Calculated properties

crystal & space group & functional & formation energy [eV per atom] & observed \\
\hline
Ge$_{5}$Sn & No. 115 & PBEsol & 0.03 & - \\
NaIrS2 & R-3m & r2SCAN & -0.61 & - \\
In3GaSbPAs2 & Cm & PBEsol & -0.15 & - \\
KN3 & R-3m & PBEsol & -0.21 & KN3 (I4/mcm): formation enthalpy = -0.33 kcal/mol, or -0.00358 eV/atom \\